monoclinic (P21/c) ZrO2 with Ti on 12.5% of the cation sites (stress-free, one quasi-random Zr28Ti4O64 cell) was studied in DFT (r2SCAN) (remark: not checked against measurements), where its mean optical permittivity equals 5.07.
polar orthorhombic (Pca21) Hf0.5Zr0.5O2 with La on 3.12% of the cation sites, Y on 3.12% of the cation sites and compensating vacancies on 1.56% of the O sites (stress-free, one quasi-random Hf15Zr15LaYO63 cell) was studied in DFT (r2SCAN) (remark: not checked against measurements), where its mean optical permittivity equals 4.83.